Calculated properties

HSE06 hybrid DFT gives an O vacancy near the interface of amorphous Al2O3 on amorphous InGaZn4O7 (6.7 Å into the amorphous InGaZn4O7 from interface 2, at a site bonded to 1 Ga + 1 In + 1 Zn) (remark: one site in one model) a total spin magnetization in charge state 0 of 0.00 Bohr magnetons and a minimum cross-vacancy Ga-Zn distance, q = 0 of 2.54 Å.
transition-state theory on rev-vdW-DF2//r²SCAN+rVV10 gives the reaction Cl* + H* → HCl(g) (recombinative desorption) at neighbouring atoms of two dimers in one row (Si-Cl and Si-H) on otherwise H-covered Si(001)-2×1, calculated in a cell of four dimers (1.18 nm² cell) (remark: r2SCAN+rVV10 missed its lab check on barriers; a lower path may exist; the saddle may be that of another motion) a common logarithm of the reaction rate constant over the barrier (s⁻¹) at T = 400 °C of -6.6, a common logarithm of the reaction rate constant over the barrier (s⁻¹) at T = 600 °C of -1.7, a common logarithm of the reaction rate constant over the barrier (s⁻¹) at T = 800 °C of 1.4 and a common logarithm of the reaction rate constant over the barrier (s⁻¹) at T = 1000 °C of 3.5.
RPBE//r²SCAN+rVV10 predicts that the ligand transfer O* + Htfac → O-H* + tfac* (tfac = trifluoroacetylacetonate), which hands tfac to a top Si atom (originally bonded to 4 O) on amorphous SiO₂ with 1.4 free OH groups per square nanometre (in-plane supercell area: 1.45 nm2) (remark: not checked against measurements; one patch of a glass that a learned potential made; other bonds change too; the site is in a strained three-membered ring; the surface is metastable, as it has a lower form) has a reaction energy referenced to the separated reactants of -0.03 eV.
harmonic transition-state theory on optB88-vdW//rev-vdW-DF2 gives the decomposition SiClCH₃* → SiCH₃* + Cl* over Ni-terminated δ-Ni₂Si(100), indexed with b < a < c (remark: the same calculation in rev-vdW-DF2 missed its lab check on barriers) a log10 k_fwd (s⁻¹) at 200 °C of 12.2, a log10 k_fwd (s⁻¹) at 300 °C of 12.3, a log10 k_fwd (s⁻¹) at 400 °C of 12.3 and a common logarithm of the rate constant of the back reaction in s⁻¹ per site, at 300 °C and unit coverages of 10.9.
ωB97M-V/SMD//B3LYP-D4 gives the solution-phase reaction H₂O + Si(GeH₃)(OSiH₃)₃ → Si(OH)(OSiH₃)₃ + GeH₄ (solvent: water) (1 mol dm⁻³ in pure water, undissociated forms, no explicit solvent) (remark: checked against only a few measurements) a ΔG at 25 °C of -110.4 kJ/mol and an electronic energy of reaction of -94.7 kJ/mol.
r²SCAN+rVV10 predicts that the reaction SnCl2(g) + H* → SnHCl2* (insertion in a surface bond) at a surface Ge atom on H-passivated Ge(110) (1.36 nm² simulation cell) (remark: not checked against measurements) has an activation energy from the adsorbed state of 1.45 eV, a relative energy of the transition state (zero = separated reactants) of 0.80 eV and a reverse barrier of 1.48 eV.
ωB97M-V//r²SCAN+rVV10 predicts that thiophene adsorbed on amorphous HfO2 with 6.7 OH per nm² (intact molecule, surface coverage 0.84 nm^-2) (remark: not checked against measurements; one small patch, and a learned potential made the glass) has an adsorbate binding energy Eb (more negative = stronger binding) of -0.86 eV.
harmonic transition-state theory on rev-vdW-DF2 predicts that H elimination from adsorbed cyclo[CH₂CH₂CH₂CHCH] to adsorbed cyclo[CH₂CH₂CHCHCH] plus adsorbed H on the Al-terminated Al₃Ti(110) surface (remark: this method missed its lab check on barriers; a lower minimum than the products' lies just after the saddle) has a common logarithm of the rate constant of the back reaction in s⁻¹ per site, at 300 °C and unit coverages of 5.9.
harmonic transition-state theory on rev-vdW-DF2 gives the reaction W((CH3)3CN)2(N(CH3)2)2* + O* → W(CH3C(CH2)(CH3)N)((CH3)3CN)(N(CH3)2)2* + OH* on W(110) (remark: this method missed its lab check on barriers) a log₁₀(k1/s⁻¹), forward step, per site with θ = 1 for each adsorbed reactant, T = 200 °C of -1.7, a log₁₀(k1/s⁻¹), forward step, per site with θ = 1 for each adsorbed reactant, T = 300 °C of 0.8, a log₁₀(k1/s⁻¹), forward step, per site with θ = 1 for each adsorbed reactant, T = 400 °C of 2.5 and a common logarithm of the rate constant of the back reaction in s⁻¹ per site, at 300 °C and unit coverages of 6.0.
LC-ωPBE-D3(BJ)/SMD//B3LYP-D4 gives the aqueous cleavage of the Zr-O bond of Zr(OH)3-OZr(OH)3 (a cluster model of ZrO2) by NH2OH (by its O) (3 further explicit waters, etchant at 1 mol/L, an alternative to the lowest path found, a path on which the metal first binds the new group) (remark: this method missed its lab check; the metal has fewer neighbors than in many solids, so may react far more easily than its film; the metal may hold too few waters; ωB97M-V's barriers on metals are below measured ones; forms with a further bridge, which can be much lower, were left out) an activation free energy at 25 °C (largest rise from the reactants or any earlier minimum) of 72.8 kJ/mol.
r2SCAN meta-GGA gives wurtzite AlN with Ca on 18.8% of the cation sites and compensating vacancies on 6.25% of the N sites (stress-free, one quasi-random Al39Ca9N45 cell, single domain) (remark: not checked against measurements) a stiffness coefficient C11 of 268 GPa, a stiffness coefficient C12 of 119 GPa, a stiffness coefficient C13 of 94 GPa, a stiffness coefficient C33 of 225 GPa and a stiffness coefficient C44 of 88 GPa.
r²SCAN+rVV10 predicts that wurtzite Al0.67Sc0.33N with Ga on 25% of the cation sites (stress-free, one quasi-random Al20Sc16Ga12N48 cell) has a mean basal-plane Born effective charge of Al (⊥ c) of 2.65 e, a mean Born effective charge of aluminum parallel to the c axis of 2.72 e, a mean basal-plane Born effective charge of Ga (⊥ c) of 2.67 e, a mean Born effective charge of gallium parallel to the c axis of 2.85 e, a mean basal-plane Born effective charge of Sc (⊥ c) of 3.02 e and a mean Born effective charge of scandium parallel to the c axis of 3.26 e.
scalar-relativistic r²SCAN predicts that a pair of neutral Mg and Xe atoms in vacuum (lowest electronic state found, relative to the separated-atom limit) (remark: not checked against measurements) has a pair potential V(r) at r = 0.2 Å of 11281.7 eV, a pair potential V(r) at r = 0.25 Å of 6965.3 eV, a pair potential V(r) at r = 0.3 Å of 4642.6 eV, a pair potential V(r) at r = 0.35 Å of 3230.3 eV, a pair potential V(r) at r = 0.4 Å of 2286.4 eV and a pair potential V(r) at r = 0.45 Å of 1657.6 eV.
r²SCAN+rVV10 predicts that the reaction Hf(NEtMe)4 → Hf(NEtMe)3* + NEtMe* (Hf(NEtMe)4 = tetrakis(ethylmethylamido)hafnium) at a full inhibitor layer of 3-hexyne (bound by hexyne → C6H9* + ½ H2; 2.7 per nm²) on clean Cu(111) (1.48 nm² periodic slab model) (remark: an unconfirmed saddle) has a Hf–N distance between the reacting atoms in the transition state of 3.34 Å and a N–Cu distance between the reacting atoms in the transition state of 2.06 Å.
r2SCAN meta-GGA gives polar orthorhombic (Pca21) ZrO2 with Al on 3.12% of the cation sites, Y on 3.12% of the cation sites and compensating vacancies on 1.56% of the O sites (stress-free, one quasi-random Zr30AlYO63 cell, single domain, axis 1 the long one and 3 along the polarization as counted from fluorite) (remark: not checked against measurements) a stiffness coefficient C11 of 310 GPa, a stiffness coefficient C22 of 374 GPa, a stiffness coefficient C33 of 375 GPa, a stiffness coefficient C23 of 126 GPa, a stiffness coefficient C13 of 93 GPa and a stiffness coefficient C12 of 123 GPa.
CCSD(T)//ωB97X-D3(BJ) predicts that the gas-phase fragmentation of Sb(CF₃) into atomic antimony and CF₃ (remark: not checked against measurements) has a D_0 of 1.97 eV.